compound & space group & observed & theory & result \\
\hline
Sr₂MgS₃ & P3̄m1, No. 164 & - & PBEsol & long-wavelength refractive index (mean over directions) 2.288; birefringence (extraordinary less ordinary index) 0.007 \\
MgB₂GeO₆ & R3̄, No. 148 & - & PBEsol & long-wavelength refractive index (mean over directions) 1.837; birefringence (extraordinary less ordinary index) -0.146 \\
calcium zirconium trioxide & R3̄, No. 148 & CaZrO3 (orthorhombic perovskite, Pnma): refractive index 2.06 (at 589 nm, greatest principal value) & PBEsol & long-wavelength refractive index (mean over directions) 2.035; birefringence (extraordinary less ordinary index) -0.141 \\
ordered RbCaP₀.₅As₀.₅ & P4mm, No. 99 & - & PBEsol & long-wavelength refractive index (mean over directions) 2.411 \\